Simulation summary

Formula & Space group & Method & Result \\
\hline
Ba$_2$CoTaSe$_6$ & No. 164 & r2SCAN+rVV10 & formation energy -1.36 eV/atom \\
Ag$_2$AlCrO$_4$ & No. 166 & DFT (r2SCAN) & largest atomic moment 2.37 μB; magnetisation 0.00 T; lead of parallel spins over the best other order -33 meV per magnetic atom \\